Simulation summary

BaCrF₅ (#19)
functional: DFT-HSE06
calculated VBM–CBM gap: 5.8 eV

Sr₂IrNbO₆ (#12)
functional: GW (G0W0 from r2SCAN)
calculated VBM–CBM gap: 2.7 eV

SrNiPdBi₂ (#11)
functional: DFT-r2SCAN
calculated VBM–CBM gap: 0.0 eV

ordered Rb₀.₅K₀.₂₅Li₀.₂₅Br (#74)
functional: DFT-HSE06
calculated VBM–CBM gap: 5.4 eV

LaCdSbO (#129)
functional: DFT-r2SCAN
calculated VBM–CBM gap: 1.1 eV

Y₂CuGe (#11)
functional: DFT-r2SCAN
calculated VBM–CBM gap: 0.0 eV

K2YNb5O15 (Cmmm)
functional: DFT-HSE06
calculated VBM–CBM gap: 3.1 eV

Mn₂Fe₃W(PO₄)₆ (#146)
functional: DFT-HSE06
calculated VBM–CBM gap: 2.0 eV

Sr₂LaSi₆ (#191)
functional: DFT-r2SCAN
calculated VBM–CBM gap: 0.0 eV

Li₈NpO₆ (#148)
functional: DFT-r2SCAN
calculated VBM–CBM gap: 1.7 eV

K2Tl(HF2)F4 (P-1)
functional: DFT-HSE06
calculated VBM–CBM gap: 4.9 eV

irarsite (IrAsS) (P213)
functional: DFT-HSE06
calculated VBM–CBM gap: 2.5 eV

C₁₂H₈N₄O₉ (#2)
functional: DFT-HSE06
calculated VBM–CBM gap: 3.3 eV

AgMnO3 (P-1)
functional: DFT-HSE06
calculated VBM–CBM gap: 0.8 eV

SeF (#1)
functional: DFT-HSE06
calculated VBM–CBM gap: 1.8 eV

Rb₂H₇P₃O₉ (#2)
functional: DFT-HSE06
calculated VBM–CBM gap: 8.1 eV

Ba₈Ta₇O₂₄ (#156)
functional: DFT-r2SCAN
calculated VBM–CBM gap: 0.0 eV

CePdGe (Pnma)
functional: DFT-HSE06
calculated VBM–CBM gap: 0.0 eV

LiBaF3 (Pm-3m)
functional: DFT-HSE06
calculated VBM–CBM gap: 8.8 eV
experimental value: band gap 9.8 eV

BaAl₂H₈ (#166)
functional: DFT-HSE06
calculated VBM–CBM gap: 4.8 eV

InSbSe₃ (#36)
functional: DFT-HSE06
calculated VBM–CBM gap: 0.7 eV
experimental value: InSbSe3 (α, orthorhombic): band gap 1.1 eV

Cs3WH8 (I-42m)
functional: DFT-HSE06
calculated VBM–CBM gap: 2.5 eV

K₂MnSe₂S (#2)
functional: DFT-HSE06
calculated VBM–CBM gap: 0.9 eV

C₁₃H₁₄N₂O₂ (#2)
functional: DFT-HSE06
calculated VBM–CBM gap: 2.5 eV

SrAu₂As₄ (#70)
functional: r2SCAN+rVV10
calculated VBM–CBM gap: 0.0 eV

ZnRh₃O₆ (#65)
functional: DFT-HSE06
calculated VBM–CBM gap: 0.0 eV

LiYNiGe (F-43m)
functional: DFT-HSE06
calculated VBM–CBM gap: 0.8 eV

BaTi₆O₁₃ (#2)
functional: GW (G0W0 from r2SCAN)
calculated VBM–CBM gap: 4.5 eV

Na₂NpO₂F₄ (#12)
functional: DFT-HSE06
calculated VBM–CBM gap: 4.1 eV

LiSr₃As₂H (#62)
functional: DFT-HSE06
calculated VBM–CBM gap: 2.1 eV

Zn3SbBr3 (Pm)
functional: DFT-HSE06
calculated VBM–CBM gap: 1.5 eV

MnH₃C₇O₃ (#2)
functional: DFT-HSE06
calculated VBM–CBM gap: 3.9 eV